{"formula": "Si5C2Sn3", "sg": "Cm", "case": "neutral Sn-on-Si antisite (next to 3 Si and 1 Sn), 30-atom cell", "xc": "PBEsol", "density of states within about 0.4 eV of the Fermi level [states/eV per atom]": 0.204}
{"formula": "Ni2B", "sg": "I4/mcm, #140", "xc": "LDA", "density of states within about 0.4 eV of the Fermi level [states/eV per atom]": 0.645}
{"formula": "Mg5Y", "sg": "P4/mmm, #123", "case": "(101) surface, 16.7 Å film", "xc": "r²SCAN+D3(BJ)", "remark": "doubtful", "density of states within about 0.2 eV of the Fermi level [states/eV per atom]": 0.658}
{"formula": "Ba3Au4", "sg": "Immm, #71", "case": "(100) surface, 10.9 Å film", "xc": "r2SCAN", "surface energy [J/m²]": 0.69}
{"formula": "Zr3VS8", "sg": "R-3m, #166", "case": "sheet, 2 layers", "xc": "r²SCAN+D3(BJ)", "work function [eV]": 6.32}
{"formula": "GaAl3N2As2", "sg": "P3m1, #156", "case": "neutral As antisite on the Ga site, 32-atom cell", "xc": "mBEEF", "density of states within about 0.4 eV of the Fermi level [states/eV per atom]": 0.089}
{"formula": "TiIr2Al8", "sg": "Immm", "case": "Pb substituting for Al (next to 7 Al, 3 Ir and 1 Ti), 2.5% Pb", "xc": "r2SCAN", "lattice constant a [Å]": 3.953, "lattice constant b [Å]": 7.580, "lattice constant c [Å]": 11.40, "mean distance from the doped site to its 11 nearest neighbours [Å]": 2.875, "change in volume per atom [%]": 1.221}
{"formula": "Al2Te3", "sg": "Cc, #9", "case": "(010) surface, 6.3 Å film", "xc": "HSE06", "surface energy [J/m²]": 0.29}
{"formula": "Sc3AsTe", "sg": "P21/m", "case": "(010) surface, 3.9 Å film", "xc": "TM", "density of states within about 0.2 eV of the Fermi level [states/eV per atom]": 1.075}
{"formula": "Sn2Si5C4Ge3", "sg": "P1, #1", "xc": "HISS", "density of states within about 0.4 eV of the Fermi level [states/eV per atom]": 0.082}
{"formula": "VPd2", "sg": "Immm", "case": "(100) surface, 12.1 Å film", "xc": "HISS", "computed band gap [eV]": 0.00}
{"formula": "Nb6W", "sg": "C2/m, #12", "xc": "r2SCAN", "density of states within about 0.4 eV of the Fermi level [states/eV per atom]": 1.193}
{"formula": "MgTiPdIn", "sg": "P4mm, #99", "case": "neutral vacant Mg site, 32-atom cell", "xc": "N12", "density of states within about 0.4 eV of the Fermi level [states/eV per atom]": 0.853}
{"formula": "Cr4CP3", "sg": "C2", "xc": "r2SCAN", "density of states within about 0.4 eV of the Fermi level [states/eV per atom]": 0.644, "energy of mixing from CrP and CrC in the Cmcm structure [meV/atom]": 104.4}
{"formula": "Li2InAlSe4", "sg": "I-42m, #121", "xc": "optB86b-vdW", "computed widest gap near the Fermi level [eV]": 1.506, "computed gap between filled and empty levels [eV]": 1.506}
{"formula": "LiSrBi", "sg": "Pnma, #62", "xc": "r2SCAN", "volume [Å³ per atom]": 29.0}
{"formula": "TiTa5Nb2", "sg": "I4/mmm, #139", "case": "neutral Nb antisite on the Ta site (next to 8 Ta), 32-atom cell, from the pure elements", "xc": "PBEsol", "formation energy [eV]": -0.04}
{"formula": "MgNi2Al", "sg": "Fm-3m, #225", "case": "(110) surface, 6.2 Å film", "xc": "PBEsol", "density of states within about 0.2 eV of the Fermi level [states/eV per atom]": 0.576}
{"formula": "La8Sb5Te", "sg": "I-4, #82", "case": "Mo incorporated on the Sb sublattice (site 2 of 2), 1 in 10", "xc": "HSE06", "substitution energy [eV]": 4.78}
{"formula": "GaAl3AsSb3", "sg": "P3m1, #156", "case": "(11-20) surface, 10.7 Å film", "xc": "PBEsol", "surface energy [J/m²]": 0.51}
{"formula": "NbCrB8", "sg": "C2/m, #12", "xc": "RPA@r²SCAN", "energy of mixing from CrB4 and NbB4 in the Immm structure [meV/atom]": 46.63}
{"formula": "MgZn3S3Se", "sg": "P3m1", "case": "(11-20) surface, 3.9 Å film", "xc": "PBEsol", "electron affinity [eV]": 3.26}
{"formula": "HfSnO4", "sg": "Cmmm, #65", "case": "neutral interstitial H, 48-atom cell", "xc": "HSE06", "computed widest gap near the Fermi level [eV]": 4.029, "computed gap between filled and empty levels [eV]": 0.000}
{"formula": "GdS2", "sg": "P21/c", "case": "(001) surface, 11.6 Å film", "xc": "r2SCAN", "largest spin moment on one atom [μB]": 7.001}